DFT-HSE06 run on Cs3RbOBr2 (No. 71) finished: mean nearest-neighbour (NN) separation for cesium = 2.820 angstrom